Task: estimate the LAK on r2SCAN geometries result for a Ga atom (bonded to 4 O; 2.38 Å from the defect) at interstitial H (charge -1; as a hydroxyl; nearest metals Ga at 2.4 Å, In at 2.5 Å, Zn at 2.7 Å, In at 2.9 Å and In at 3.0 Å) in low-density a-InGaZnO$_4$ (ρ = 4.75 g/cm³) (remark: such values missed their lab check; a learned potential made the glass; metals trap two of the electrons, and in HSE06 such forms are almost never as stable as charge +1; the sign means little, as η is near 1).
Answer: quadrupole coupling C_Q of ⁷¹Ga 19.7 MHz

Task: estimate the LAK on r2SCAN geometries result for a Ga atom (bonded to 4 O; to 5 O without the defect; 3.86 Å from the defect) at interstitial H (charge -1; as H on metal; nearest metals Ga at 1.6 Å, Ga at 2.5 Å, Ga at 2.6 Å, Ga at 2.8 Å and Ga at 3.7 Å) in amorphous form of Ga$_2$O$_3$ (remark: such values missed their lab check; a learned potential made the glass; usually not the lowest form at this charge; includes a lasting rearrangement of the glass).
Answer: quadrupole coupling C_Q of ⁷¹Ga 9.9 MHz

Task: estimate the LAK on r2SCAN geometries result for a Ga atom (bonded to 4 O; 2.95 Å from the defect) at interstitial H (charge +1; as a hydroxyl; nearest metals Zn at 2.5 Å, Zn at 2.5 Å, In at 2.7 Å, Ga at 2.9 Å and Zn at 3.0 Å) in amorphous In-Ga-Zn-O (In:Ga:Zn = 1:3:6) (remark: such values missed their lab check; a learned potential made the glass; the structure isn't a minimum in HSE06).
Answer: quadrupole coupling C_Q of ⁷¹Ga 11.7 MHz